First-principles data

BaSrHfZrO6 in Pmmm / DFT-LDA (remark: doubtful: the cell and its end members may not have kept one structure) / energy of mixing from BaSrHf2O6 and BaSrZr2O6 in the P4/mmm structure: 0.247 meV/atom